Relaxed structures from a DFT study of Li on Al's site in Al2SbAs (P-4m2)

They can include metastable forms and reference structures, such as a clean host or a free molecule. Learned potentials proposed many of the starting structures, and made any amorphous part.

A periodic cell (Al23As12LiSb12, charge -2), relaxed in r2SCAN+rVV10 with forces of up to 0.13 eV/Å left:
48
Lattice="-4.1789 -8.3578 -5.9181 4.1789 -8.3578 5.9181 -8.3578 4.1789 5.9181" pbc="T T T"
As -2.103 -10.412 -2.958
As -6.34 -6.268 -2.986
Al -2.031 -12.5 -1.591
Al -6.31 -8.299 -1.626
Al -2.044 -8.295 -1.62
Al -6.329 -4.233 -1.63
Al -2.045 -4.237 -1.624
Sb -4.181 -4.18 -0.056
Sb -0.011 -16.591 0.038
Sb -0.001 -12.656 0.025
Sb -8.359 -8.365 0.036
Sb -4.178 -8.352 -0.039
Sb 0.012 -8.367 0.029
Sb 0.008 -4.167 0.032
Sb -8.379 -4.146 0.013
Al -0.004 -10.526 1.525
Al 0.018 -2.009 1.531
Al -4.192 -10.444 1.573
Al -4.175 -6.257 1.56
Al 0.022 -6.267 1.606
Al -8.369 -6.242 1.602
Al -8.336 -2.081 1.647
Al -4.142 -2.097 1.565
Li -0.006 -14.618 1.725
As -2.092 -10.47 2.933
As 2.056 -10.483 2.948
As -6.251 -6.26 2.945
As -10.388 -2.087 2.94
As -2.065 -2.068 2.945
As -6.263 -10.454 2.968
As -2.089 -6.268 2.95
As 2.085 -6.278 2.996
As -6.209 -2.089 2.954
Al -6.334 -12.562 4.347
Al -2.089 -8.38 4.299
Al 2.144 -8.406 4.332
Al -6.325 -8.342 4.332
Al -6.266 -4.175 4.319
Al -2.075 -4.161 4.304
Al -6.267 -0.002 4.329
Sb -4.183 -8.378 5.899
Sb 0.008 -8.352 5.898
Sb -4.167 -4.18 5.923
Sb 0.015 -4.194 5.908
Al -4.217 -6.292 7.508
Al -0.031 -6.279 7.543
Al -4.191 -2.097 7.548
As -2.13 -6.28 8.867

A periodic cell (Al23As12LiSb12), relaxed in r2SCAN+rVV10:
48
Lattice="-4.1789 -8.3578 -5.9181 4.1789 -8.3578 5.9181 -8.3578 4.1789 5.9181" pbc="T T T"
Li -4.156 -6.269 -3.833
As -6.415 -6.262 -2.969
As -2.064 -10.395 -2.912
Al -2.118 -12.572 -1.649
Al -6.336 -8.287 -1.604
Al -2.027 -8.292 -1.565
Al -6.357 -4.248 -1.592
Al -2.048 -4.218 -1.55
Sb -4.187 -8.334 -0.056
Sb 0.032 -8.494 0.049
Sb -8.372 -8.355 0.048
Sb -4.208 -4.187 -0.034
Sb -8.387 -4.139 0.061
Sb 0.023 -4.044 0.054
Al -4.149 -10.444 1.511
Al -8.361 -6.254 1.615
Al -4.193 -6.269 1.569
Al -0.022 -6.268 1.575
Al -4.152 -2.097 1.57
Al -0.002 -10.667 1.659
Al -8.284 -2.068 1.668
Al 0.029 -1.867 1.664
As -6.223 -10.459 2.877
As -2.102 -6.275 2.933
As -2.114 -10.507 2.954
As 2.094 -10.502 2.982
As -6.268 -6.281 2.966
As -10.283 -2.069 3.02
As -6.192 -2.083 2.988
As -2.083 -2.035 2.958
Al -6.24 -12.498 4.292
Al -6.224 -8.41 4.276
Al -2.08 -8.382 4.281
Al 2.039 -8.355 4.287
Al -6.253 -4.19 4.323
Al -2.071 -4.163 4.275
Al -6.258 0.02 4.337
Sb -8.367 -12.215 5.837
Sb -8.351 -8.676 5.829
Sb -4.157 -8.386 5.909
Sb -0.021 -8.349 5.916
Sb -4.153 -4.189 5.901
Sb -0.002 -4.21 5.891
Al -4.212 -6.283 7.493
Al -0.08 -6.269 7.541
Al -4.183 -2.109 7.508
As -6.298 -2.115 8.822
As -2.165 -6.257 8.888

A periodic cell (Al23As12LiSb12, charge -1, atomic moments summing to 0.5 μB), relaxed in r2SCAN+rVV10 with forces of up to 0.11 eV/Å left:
48
Lattice="-4.1789 -8.3578 -5.9181 4.1789 -8.3578 5.9181 -8.3578 4.1789 5.9181" pbc="T T T"
Li -4.173 -6.262 -4.091
As -6.359 -6.275 -2.992
As -2.088 -10.408 -2.949
Al -2.085 -12.535 -1.632
Al -6.319 -8.299 -1.622
Al -2.045 -8.295 -1.608
Al -6.333 -4.252 -1.622
Al -2.049 -4.238 -1.605
Sb -4.188 -4.19 -0.052
Sb -8.363 -8.363 0.031
Sb -4.183 -8.352 -0.05
Sb 0.014 -8.431 0.024
Sb -8.374 -4.149 0.025
Sb 0.013 -4.123 0.029
Al -4.174 -10.451 1.541
Al -0.007 -10.592 1.585
Al -8.366 -6.252 1.597
Al -4.18 -6.268 1.555
Al -0.001 -6.277 1.584
Al -8.315 -2.08 1.646
Al -4.147 -2.104 1.56
Al 0.017 -1.961 1.593
As -6.248 -10.459 2.922
As -2.104 -10.494 2.939
As 2.074 -10.501 2.949
As -6.257 -6.266 2.941
As -2.095 -6.277 2.937
As 2.072 -6.291 2.946
As -2.077 -2.063 2.949
As -10.357 -2.086 2.954
As -6.206 -2.09 2.961
Al -6.278 -12.54 4.308
Al -6.27 -8.369 4.289
Al -2.084 -8.387 4.284
Al 2.087 -8.392 4.294
Al -6.263 -4.184 4.313
Al -2.077 -4.17 4.288
Al -6.26 0.003 4.323
Sb -8.368 -12.385 5.874
Sb -8.357 -8.525 5.861
Sb -4.17 -8.386 5.895
Sb -0.005 -8.357 5.901
Sb -4.166 -4.185 5.907
Sb 0.004 -4.207 5.895
Al -4.212 -6.292 7.49
Al -0.047 -6.281 7.535
Al -4.189 -2.103 7.52
As -2.14 -6.277 8.865

A periodic cell (Al23As12LiSb12), relaxed in r2SCAN+rVV10 with forces of up to 0.16 eV/Å left:
48
Lattice="-4.1789 -8.3578 -5.9181 4.1789 -8.3578 5.9181 -8.3578 4.1789 5.9181" pbc="T T T"
Li -4.142 -6.123 -3.968
As -6.38 -6.262 -2.972
Al -2.123 -12.539 -1.678
Al -6.311 -8.283 -1.611
Al -2.044 -8.279 -1.603
Al -6.322 -4.238 -1.609
Al -2.046 -4.201 -1.59
Sb -4.171 -8.329 -0.055
Sb -8.36 -8.337 0.022
Sb -4.181 -4.164 -0.045
Sb -8.364 -4.127 0.029
Al -4.138 -10.435 1.509
Al -4.169 -6.249 1.546
Al 0.011 -10.601 1.633
Al -0.013 -6.253 1.565
Al -8.352 -6.236 1.585
Al -8.297 -2.054 1.641
Al -4.146 -2.08 1.563
Al 0.018 -1.882 1.637
As -2.095 -10.489 2.941
As -6.219 -10.437 2.872
As -2.088 -6.266 2.928
As -6.249 -6.247 2.93
As -10.427 -6.2 2.963
As -10.307 -2.058 2.983
As -6.202 -2.062 2.965
As -2.076 -2.035 2.953
Al -6.206 -8.368 4.243
Al -6.23 -12.479 4.285
Al -2.07 -8.37 4.28
Al 2.054 -8.332 4.273
Al -6.236 -4.167 4.299
Al -2.062 -4.158 4.276
Al -6.248 0.037 4.319
Sb -8.362 -12.263 5.826
Sb -8.343 -8.547 5.771
Sb -4.157 -8.361 5.891
Sb -0.005 -8.338 5.901
Sb -8.326 -4.27 5.915
Sb -4.151 -4.17 5.889
Sb 0.013 -4.194 5.881
Sb -8.336 0.129 5.934
Al -4.187 -6.262 7.48
Al -0.042 -6.257 7.531
Al -4.171 -2.084 7.485
As -6.285 -2.091 8.805
As -6.252 -6.293 8.872
As -2.136 -6.238 8.874

A periodic cell (Al23As12LiSb12), relaxed in r2SCAN+rVV10 with forces of up to 0.14 eV/Å left:
48
Lattice="-4.1789 -8.3578 -5.9181 4.1789 -8.3578 5.9181 -8.3578 4.1789 5.9181" pbc="T T T"
Li -4.181 -6.036 -3.824
As -6.421 -6.282 -2.958
As -2.074 -10.398 -2.924
Al -2.131 -12.569 -1.658
Al -6.336 -8.3 -1.595
Al -2.048 -8.299 -1.575
Al -6.351 -4.253 -1.595
Al -2.05 -4.221 -1.563
Sb -8.383 -8.346 0.038
Sb -4.191 -8.34 -0.047
Sb -4.202 -4.181 -0.034
Sb -8.387 -4.139 0.048
Sb 0.012 -4.051 0.046
Al -4.155 -10.45 1.511
Al -4.192 -6.266 1.561
Al -0.027 -6.273 1.574
Al -8.368 -6.248 1.603
Al -4.163 -2.092 1.57
Al -0.001 -10.634 1.652
Al -8.304 -2.064 1.653
Al 0.014 -1.879 1.664
As -6.231 -10.454 2.876
As -2.116 -10.508 2.949
As -2.105 -6.277 2.932
As 2.094 -10.491 2.982
As -6.27 -6.268 2.952
As -10.298 -2.079 3.015
As -6.214 -2.074 2.981
As -2.094 -2.045 2.96
Al -6.251 -12.483 4.301
Al -6.216 -8.393 4.258
Al -2.087 -8.384 4.282
Al 2.038 -8.339 4.295
Al -6.256 -4.181 4.314
Al -2.079 -4.169 4.281
Al -6.269 0.027 4.334
Sb -8.349 -8.641 5.795
Sb -8.376 -12.213 5.864
Sb -4.166 -8.374 5.905
Sb -0.03 -8.349 5.912
Sb -8.335 -4.303 5.941
Sb -4.165 -4.185 5.896
Sb -0.007 -4.209 5.887
Al -4.211 -6.274 7.492
Al -0.08 -6.267 7.539
Al -4.185 -2.101 7.491
As -6.298 -2.109 8.814
As -2.164 -6.245 8.892

A periodic cell (Al47As24LiSb24), relaxed in r2SCAN+rVV10:
96
Lattice="0 8.3578 11.8363 8.3578 -12.5367 0 8.3578 12.5367 0" pbc="T T T"
Sb 4.173 -4.171 0.022
Sb 12.531 -4.173 0.027
Sb 4.177 0.028 0.016
Sb 8.352 -0.018 0.038
Sb 12.52 0.023 0.01
Sb 4.181 4.161 0.008
Sb 8.351 4.211 0.003
Sb 12.52 4.161 0.003
Sb 8.351 8.513 0.032
Sb 8.356 -4.317 0.052
Al 8.357 -6.496 1.637
Al 8.357 -2.151 1.631
Al 4.174 -2.067 1.599
Al 12.54 -2.068 1.599
Al 8.357 2.105 1.632
Al 12.49 2.094 1.644
Al 4.173 6.252 1.595
Al 8.353 6.332 1.603
Al 12.537 6.253 1.589
Al 8.357 10.668 1.644
Al 4.222 2.098 1.652
Li 8.363 -10.451 2.054
As 6.256 -6.328 2.973
As 10.45 -6.327 2.979
As 6.256 -2.103 2.978
As 10.454 -2.105 2.977
As 2.217 2.114 2.998
As 6.3 2.097 2.989
As 10.412 2.094 2.986
As 14.497 2.099 2.987
As 6.265 6.282 2.963
As 10.441 6.281 2.959
As 6.261 10.51 2.982
As 10.449 10.514 2.984
Al 6.263 -4.214 4.319
Al 10.445 -4.211 4.323
Al 6.266 -0.001 4.342
Al 10.443 -0.002 4.34
Al 14.57 0.078 4.348
Al 6.269 4.189 4.347
Al 10.436 4.188 4.343
Al 6.277 8.382 4.314
Al 10.43 8.381 4.311
Al 2.137 0.084 4.351
Al 2.149 4.124 4.372
Al 14.559 4.116 4.356
Sb 8.352 -4.195 5.915
Sb 8.355 0.001 5.933
Sb 8.351 4.184 5.945
Sb 16.706 4.171 5.901
Sb 4.189 8.352 5.912
Sb 8.352 8.368 5.928
Sb 12.515 8.35 5.907
Sb 8.351 12.571 5.904
Sb 4.19 0.001 5.964
Sb 12.516 -0.003 5.96
Sb 4.208 4.202 5.992
Sb 12.499 4.192 5.982
Al 8.355 -6.283 7.514
Al 8.356 -2.101 7.511
Al 8.357 2.083 7.54
Al 8.355 6.272 7.536
Al 12.508 6.286 7.549
Al 4.198 10.437 7.509
Al 12.514 10.431 7.506
Al 8.355 10.477 7.505
Al 8.356 14.644 7.523
Al 4.188 2.087 7.556
Al 12.527 2.087 7.552
Al 4.206 6.293 7.559
As 6.239 -2.109 8.838
As 10.47 -2.105 8.841
As 6.277 2.078 8.918
As 10.436 2.079 8.914
As 2.084 6.288 8.889
As 6.288 6.273 8.926
As 10.422 6.267 8.92
As 14.621 6.282 8.885
As 6.279 10.449 8.887
As 10.429 10.447 8.885
As 6.274 14.648 8.902
As 10.436 14.65 8.903
Al 6.249 -0.053 10.234
Al 10.456 -0.049 10.236
Al 2.091 8.39 10.246
Al 14.609 8.383 10.241
Al 6.259 12.549 10.245
Al 10.444 12.547 10.241
Al 2.086 4.209 10.261
Al 6.274 4.164 10.279
Al 10.438 4.161 10.276
Al 14.619 4.205 10.264
Al 6.272 8.368 10.27
Al 10.43 8.361 10.263
Sb 8.344 -3.884 11.802
Sb 8.352 -0.299 11.791

A periodic cell (Al47As24LiSb24, charge -2), relaxed in r2SCAN+rVV10:
96
Lattice="0 8.3578 11.8363 8.3578 -12.5367 0 8.3578 12.5367 0" pbc="T T T"
Sb 8.357 -8.476 0.045
Sb 4.176 -4.174 -0.001
Sb 8.357 -4.176 0.016
Sb 8.357 0.008 0.006
Sb 8.358 8.361 0.009
Sb 8.355 -12.42 0.052
Al 8.358 -6.336 1.53
Al 8.358 10.515 1.535
Al 4.172 -2.072 1.592
Al 8.359 -2.083 1.602
Al 12.545 -2.073 1.591
Al 4.191 2.091 1.639
Al 8.357 2.093 1.607
Al 12.524 2.089 1.637
Al 4.168 6.255 1.585
Al 8.358 6.267 1.592
Al 12.547 6.255 1.585
Li 8.357 -10.446 1.756
As 6.276 -6.286 2.948
As 10.439 -6.285 2.949
As 6.265 -2.088 2.965
As 10.452 -2.088 2.965
As 2.166 2.089 2.958
As 6.295 2.091 2.968
As 10.419 2.09 2.966
As 14.549 2.089 2.957
As 6.264 6.273 2.956
As 10.45 6.273 2.957
As 6.275 10.468 2.954
As 10.44 10.469 2.952
Al 6.274 -4.199 4.311
Al 10.44 -4.198 4.312
Al 6.268 0.003 4.339
Al 10.448 0.003 4.338
Al 2.127 0.055 4.303
Al 14.588 0.055 4.303
Al 2.122 4.127 4.295
Al 14.591 4.127 4.295
Al 6.266 4.182 4.327
Al 10.449 4.181 4.326
Al 6.266 8.379 4.308
Al 10.449 8.38 4.308
Sb 8.357 -8.366 5.876
Sb 8.357 -4.182 5.925
Sb 4.184 -0.021 5.945
Sb 8.358 -0.006 5.936
Sb 12.533 -0.022 5.944
Sb 4.182 4.197 5.928
Sb 8.359 4.188 5.92
Sb 12.531 4.197 5.928
Sb 4.177 8.361 5.911
Sb 8.358 8.367 5.912
Sb 12.539 8.36 5.912
Sb 8.358 12.548 5.88
Al 8.358 -6.296 7.501
Al 8.358 -2.097 7.542
Al 4.187 2.096 7.507
Al 8.359 2.098 7.525
Al 12.529 2.095 7.507
Al 4.189 6.275 7.52
Al 8.357 6.279 7.517
Al 12.526 6.274 7.52
Al 4.151 10.436 7.538
Al 12.565 10.436 7.537
Al 8.358 10.472 7.498
Al 8.358 14.63 7.49
As 6.275 -2.101 8.909
As 10.44 -2.1 8.91
As 6.262 2.097 8.88
As 10.454 2.097 8.881
As 2.095 6.263 8.869
As 6.274 6.285 8.889
As 10.439 6.284 8.888
As 14.618 6.263 8.867
As 6.268 10.451 8.873
As 10.447 10.451 8.873
As 6.268 14.626 8.868
As 10.447 14.626 8.868
Al 2.082 4.178 10.235
Al 6.275 4.184 10.244
Al 10.439 4.184 10.244
Al 14.632 4.178 10.235
Al 6.257 12.542 10.243
Al 10.457 12.542 10.243
Al 6.332 0.014 10.272
Al 10.382 0.014 10.274
Al 2.019 8.332 10.278
Al 14.693 8.33 10.277
Al 6.259 8.371 10.256
Al 10.452 8.37 10.254
Sb 12.538 4.183 11.834
Sb 4.162 8.376 11.831
Sb 12.55 8.374 11.829
Sb 4.167 12.519 11.827
Sb 8.357 12.532 11.833
Sb 12.549 12.519 11.827

A periodic cell (Al47As24LiSb24, charge -1, atomic moments summing to 0.5 μB), relaxed in r2SCAN+rVV10:
96
Lattice="0 8.3578 11.8363 8.3578 -12.5367 0 8.3578 12.5367 0" pbc="T T T"
Sb 8.354 -4.261 0.027
Sb 4.174 -4.171 0.011
Sb 12.538 -4.173 0.009
Sb 4.176 0.019 0.004
Sb 8.356 -0.017 0.022
Sb 12.535 0.016 0.002
Sb 4.182 4.159 0.001
Sb 8.356 4.2 0.007
Sb 12.53 4.158 0
Sb 8.356 8.446 0.014
Al 8.357 -6.413 1.6
Al 4.174 -2.07 1.598
Al 8.357 -2.128 1.609
Al 12.54 -2.072 1.598
Al 4.207 2.091 1.645
Al 8.356 2.095 1.607
Al 12.507 2.089 1.643
Al 4.173 6.255 1.589
Al 8.356 6.311 1.593
Al 12.54 6.255 1.588
Al 8.356 10.591 1.598
Li 8.359 -10.442 1.875
As 6.262 -6.308 2.966
As 10.45 -6.307 2.968
As 6.264 -2.094 2.97
As 10.449 -2.093 2.97
As 2.186 2.097 2.972
As 6.301 2.093 2.975
As 10.412 2.092 2.973
As 14.529 2.095 2.969
As 6.266 6.275 2.958
As 10.445 6.277 2.957
As 6.266 10.49 2.97
As 10.445 10.491 2.969
Al 6.27 -4.203 4.314
Al 10.441 -4.202 4.314
Al 6.266 0.002 4.34
Al 10.446 0.002 4.34
Al 2.128 0.069 4.327
Al 14.583 0.068 4.326
Al 2.132 4.121 4.33
Al 14.581 4.12 4.329
Al 6.268 4.184 4.335
Al 10.443 4.184 4.332
Al 6.274 8.378 4.308
Al 10.437 8.38 4.307
Sb 8.357 -8.366 5.892
Sb 8.355 -4.188 5.917
Sb 8.356 -0.005 5.932
Sb 8.358 4.189 5.929
Sb 12.517 4.197 5.947
Sb 4.184 8.348 5.905
Sb 12.529 8.349 5.905
Sb 8.356 8.37 5.917
Sb 8.355 12.554 5.892
Sb 4.187 -0.009 5.952
Sb 12.526 -0.01 5.952
Sb 4.194 4.2 5.952
Al 8.356 -6.287 7.504
Al 8.356 -2.1 7.519
Al 4.185 2.097 7.526
Al 8.358 2.092 7.523
Al 12.528 2.096 7.524
Al 4.198 6.28 7.536
Al 8.356 6.281 7.522
Al 12.515 6.277 7.532
Al 4.177 10.431 7.517
Al 12.535 10.432 7.515
Al 8.357 10.473 7.501
Al 8.356 14.632 7.504
As 6.256 -2.103 8.865
As 10.455 -2.102 8.866
As 6.27 2.089 8.89
As 10.444 2.089 8.891
As 2.091 6.271 8.873
As 6.282 6.278 8.904
As 10.43 6.277 8.902
As 14.619 6.271 8.872
As 6.273 10.45 8.878
As 10.439 10.45 8.878
As 6.27 14.633 8.881
As 10.441 14.634 8.882
Al 6.27 -0.018 10.24
Al 10.441 -0.017 10.241
Al 2.086 4.19 10.245
Al 14.625 4.19 10.243
Al 2.076 8.36 10.245
Al 14.636 8.358 10.245
Al 6.266 12.544 10.244
Al 10.445 12.544 10.244
Al 6.269 4.174 10.256
Al 10.441 4.174 10.256
Al 6.269 8.369 10.26
Al 10.441 8.367 10.258
Sb 8.357 -3.996 11.813
Sb 8.355 -0.177 11.805

A periodic cell (Al23As12LiSb12), relaxed in HSE06:
48
Lattice="-4.1789 -8.3578 -5.9181 4.1789 -8.3578 5.9181 -8.3578 4.1789 5.9181" pbc="T T T"
Li -4.16 -6.271 -3.831
As -6.413 -6.262 -2.951
As -2.06 -10.401 -2.914
Al -2.13 -12.578 -1.646
Al -6.332 -8.289 -1.592
Al -2.034 -8.298 -1.563
Al -6.346 -4.243 -1.584
Al -2.052 -4.216 -1.549
Sb -8.374 -8.352 0.045
Sb -4.185 -8.335 -0.046
Sb -4.201 -4.186 -0.022
Sb 0.02 -4.046 0.047
Sb -8.382 -4.145 0.056
Al -4.151 -10.444 1.509
Al -8.36 -6.254 1.606
Al -4.192 -6.272 1.569
Al -0.023 -6.271 1.573
Al -4.159 -2.095 1.571
Al 0 -10.656 1.661
Al -8.296 -2.071 1.658
Al 0.026 -1.881 1.672
As -6.228 -10.459 2.876
As -2.1 -6.274 2.934
As -2.114 -10.504 2.953
As 2.098 -10.495 2.984
As -6.269 -6.281 2.967
As -10.287 -2.072 3.029
As -6.206 -2.084 2.987
As -2.089 -2.035 2.961
Al -6.227 -12.496 4.288
Al -6.21 -8.413 4.272
Al -2.085 -8.379 4.286
Al 2.027 -8.342 4.285
Al -6.249 -4.191 4.325
Al -2.072 -4.165 4.282
Al -6.258 0.019 4.34
Sb -8.366 -12.208 5.824
Sb -8.348 -8.685 5.815
Sb -4.157 -8.382 5.914
Sb -0.027 -8.351 5.917
Sb -4.154 -4.192 5.9
Sb -0.007 -4.207 5.894
Sb -8.326 -4.314 5.954
Al -4.204 -6.28 7.491
Al -0.068 -6.268 7.539
Al -4.182 -2.107 7.489
As -6.294 -2.109 8.814
As -2.154 -6.258 8.889

A periodic cell (Al23As12LiSb12, charge -1, net moment 1 μB), relaxed in HSE06:
48
Lattice="-4.1789 -8.3578 -5.9181 4.1789 -8.3578 5.9181 -8.3578 4.1789 5.9181" pbc="T T T"
Li -4.175 -6.264 -4.09
As -6.361 -6.275 -2.975
As -2.082 -10.414 -2.949
Al -2.093 -12.54 -1.627
Al -6.316 -8.303 -1.614
Al -2.046 -8.303 -1.603
Al -6.328 -4.246 -1.614
Al -2.052 -4.235 -1.6
Sb -8.366 -8.364 0.029
Sb -4.182 -8.348 -0.046
Sb -8.374 -4.152 0.021
Sb -4.187 -4.189 -0.045
Sb 0.012 -4.122 0.026
Al -4.173 -10.449 1.533
Al -0.006 -10.581 1.588
Al -8.363 -6.253 1.589
Al -4.181 -6.268 1.554
Al -0.002 -6.276 1.575
Al -8.328 -2.083 1.641
Al -4.155 -2.102 1.558
Al 0.017 -1.97 1.598
As -6.249 -10.46 2.916
As -2.106 -10.491 2.939
As -6.258 -6.27 2.944
As -2.094 -6.277 2.936
As 2.073 -6.286 2.937
As -2.083 -2.063 2.949
As 2.079 -10.495 2.954
As -10.356 -2.088 2.968
As -6.216 -2.09 2.959
Al -6.271 -12.538 4.304
Al -6.26 -8.375 4.291
Al -2.089 -8.384 4.289
Al 2.079 -8.382 4.295
Al -6.257 -4.185 4.314
Al -2.078 -4.172 4.291
Al -6.262 0.002 4.326
Sb -8.367 -12.397 5.865
Sb -8.356 -8.509 5.852
Sb -4.169 -8.383 5.901
Sb -0.011 -8.36 5.898
Sb -8.338 -4.25 5.937
Sb -4.164 -4.191 5.904
Sb -0.002 -4.207 5.897
Al -4.206 -6.29 7.49
Al -0.036 -6.283 7.531
Al -4.188 -2.106 7.506
As -2.132 -6.279 8.864

A periodic cell (Al23As12LiSb12, charge -2), relaxed in HSE06:
48
Lattice="-4.1789 -8.3578 -5.9181 4.1789 -8.3578 5.9181 -8.3578 4.1789 5.9181" pbc="T T T"
As -2.094 -10.417 -2.955
As -6.34 -6.27 -2.978
Al -2.033 -12.504 -1.583
Al -6.308 -8.302 -1.622
Al -2.043 -8.297 -1.616
Al -6.324 -4.232 -1.625
Al -2.048 -4.234 -1.619
Sb -0.01 -16.614 0.03
Sb 0 -12.634 0.021
Sb -8.359 -8.365 0.032
Sb 0.016 -8.372 0.026
Sb -4.179 -8.349 -0.038
Sb -8.375 -4.15 0.011
Sb -4.182 -4.182 -0.048
Sb 0.008 -4.165 0.03
Al -0.003 -10.521 1.533
Al 0.021 -2.014 1.537
Al -4.194 -10.443 1.565
Al -4.178 -6.259 1.558
Al 0.02 -6.269 1.596
Al -8.366 -6.244 1.595
Al -8.346 -2.083 1.641
Al -4.149 -2.095 1.562
Li -0.006 -14.62 1.709
As -2.099 -10.468 2.935
As 2.066 -10.479 2.95
As -6.253 -6.26 2.948
As -2.09 -6.267 2.948
As -10.389 -2.086 2.949
As -2.071 -2.072 2.945
As -6.265 -10.453 2.963
As 2.084 -6.276 2.987
As -6.218 -2.088 2.953
Al -2.092 -8.378 4.304
Al 2.142 -8.4 4.336
Al -6.322 -8.345 4.337
Al -6.263 -4.175 4.323
Al -2.077 -4.162 4.309
Al -6.266 -0.001 4.333
Al -6.329 -12.558 4.351
Sb -4.183 -8.375 5.902
Sb 0.003 -8.352 5.898
Sb -4.167 -4.181 5.922
Sb 0.01 -4.193 5.907
Al -4.209 -6.291 7.505
Al -0.025 -6.277 7.54
Al -4.191 -2.096 7.537
As -2.125 -6.28 8.87

A periodic cell (Al23As12LiSb12), relaxed in DD-RSH-CAM:
48
Lattice="-4.1789 -8.3578 -5.9181 4.1789 -8.3578 5.9181 -8.3578 4.1789 5.9181" pbc="T T T"
Li -4.16 -6.271 -3.831
As -6.412 -6.262 -2.955
As -2.061 -10.401 -2.913
Al -2.127 -12.577 -1.646
Al -6.332 -8.289 -1.594
Al -2.033 -8.297 -1.564
Al -6.347 -4.243 -1.586
Al -2.052 -4.216 -1.551
Sb -8.373 -8.353 0.045
Sb -4.185 -8.334 -0.047
Sb -4.202 -4.187 -0.023
Sb 0.02 -4.045 0.048
Sb -8.383 -4.145 0.056
Al -4.151 -10.444 1.509
Al -8.36 -6.254 1.607
Al -4.192 -6.271 1.57
Al -0.023 -6.27 1.573
Al -4.158 -2.095 1.571
Al 0 -10.659 1.661
Al -8.294 -2.071 1.658
Al 0.026 -1.877 1.671
As -6.227 -10.459 2.876
As -2.101 -6.274 2.934
As -2.114 -10.504 2.953
As 2.097 -10.495 2.985
As -6.269 -6.281 2.967
As -10.288 -2.071 3.025
As -6.205 -2.084 2.987
As -2.088 -2.036 2.961
Al -6.23 -12.496 4.289
Al -6.213 -8.413 4.273
Al -2.085 -8.379 4.285
Al 2.031 -8.344 4.286
Al -6.25 -4.191 4.324
Al -2.071 -4.165 4.281
Al -6.258 0.018 4.339
Sb -8.366 -12.207 5.828
Sb -8.348 -8.685 5.82
Sb -4.158 -8.382 5.913
Sb -0.026 -8.351 5.916
Sb -4.153 -4.191 5.9
Sb -0.005 -4.208 5.893
Sb -8.327 -4.316 5.955
Al -4.206 -6.28 7.492
Al -0.071 -6.268 7.538
Al -4.182 -2.108 7.492
As -6.295 -2.11 8.816
As -2.155 -6.258 8.889

A periodic cell (Al23As12LiSb12, charge -1, net moment 1 μB), relaxed in DD-RSH-CAM:
48
Lattice="-4.1789 -8.3578 -5.9181 4.1789 -8.3578 5.9181 -8.3578 4.1789 5.9181" pbc="T T T"
Li -4.175 -6.264 -4.088
As -6.36 -6.275 -2.979
As -2.082 -10.413 -2.949
Al -2.091 -12.54 -1.628
Al -6.316 -8.303 -1.616
Al -2.046 -8.302 -1.604
Al -6.328 -4.246 -1.616
Al -2.052 -4.235 -1.602
Sb -8.365 -8.364 0.029
Sb -4.182 -8.347 -0.047
Sb -8.374 -4.152 0.021
Sb -4.188 -4.189 -0.046
Sb 0.012 -4.121 0.026
Al -4.174 -10.448 1.534
Al -0.006 -10.583 1.589
Al -8.364 -6.253 1.59
Al -4.181 -6.268 1.555
Al -0.002 -6.276 1.576
Al -8.326 -2.083 1.641
Al -4.154 -2.103 1.559
Al 0.017 -1.968 1.598
As -6.249 -10.46 2.916
As -2.106 -10.491 2.939
As -6.258 -6.27 2.944
As -2.094 -6.277 2.936
As 2.073 -6.286 2.938
As -2.082 -2.063 2.948
As 2.078 -10.495 2.954
As -10.357 -2.088 2.965
As -6.215 -2.09 2.959
Al -6.272 -12.538 4.305
Al -6.262 -8.375 4.291
Al -2.089 -8.384 4.288
Al 2.081 -8.383 4.295
Al -6.257 -4.185 4.313
Al -2.077 -4.172 4.29
Al -6.262 0.002 4.326
Sb -8.367 -12.393 5.868
Sb -8.356 -8.513 5.855
Sb -4.17 -8.383 5.9
Sb -0.01 -8.36 5.898
Sb -8.339 -4.251 5.937
Sb -4.163 -4.19 5.905
Sb -0.001 -4.207 5.897
Al -4.207 -6.29 7.491
Al -0.038 -6.283 7.531
Al -4.188 -2.106 7.508
As -2.133 -6.279 8.864

A periodic cell (Al23As12LiSb12, charge -2), relaxed in DD-RSH-CAM:
48
Lattice="-4.1789 -8.3578 -5.9181 4.1789 -8.3578 5.9181 -8.3578 4.1789 5.9181" pbc="T T T"
As -2.094 -10.416 -2.956
As -6.34 -6.27 -2.98
Al -2.032 -12.503 -1.584
Al -6.308 -8.303 -1.624
Al -2.043 -8.297 -1.617
Al -6.324 -4.232 -1.626
Al -2.048 -4.234 -1.62
Sb -0.01 -16.607 0.034
Sb 0 -12.64 0.024
Sb -8.358 -8.365 0.032
Sb 0.015 -8.372 0.027
Sb -4.179 -8.349 -0.039
Sb -4.182 -4.182 -0.049
Sb 0.008 -4.165 0.03
Sb -8.375 -4.15 0.011
Al -0.004 -10.523 1.533
Al 0.022 -2.013 1.536
Al -4.194 -10.443 1.566
Al -4.178 -6.259 1.559
Al 0.02 -6.269 1.597
Al -8.366 -6.244 1.596
Al -8.344 -2.083 1.641
Al -4.149 -2.095 1.562
Li -0.006 -14.619 1.714
As -2.099 -10.468 2.934
As 2.064 -10.479 2.95
As -6.253 -6.261 2.948
As -2.09 -6.267 2.948
As -10.389 -2.086 2.947
As -2.07 -2.072 2.944
As -6.265 -10.453 2.964
As 2.084 -6.276 2.989
As -6.217 -2.088 2.953
Al -6.33 -12.558 4.35
Al -2.092 -8.378 4.303
Al 2.143 -8.4 4.336
Al -6.323 -8.345 4.337
Al -6.263 -4.175 4.322
Al -2.076 -4.162 4.308
Al -6.266 -0.002 4.333
Sb -4.183 -8.376 5.902
Sb 0.004 -8.352 5.897
Sb -4.167 -4.18 5.922
Sb 0.011 -4.193 5.907
Al -4.21 -6.291 7.506
Al -0.027 -6.277 7.539
Al -4.192 -2.096 7.539
As -2.126 -6.279 8.871
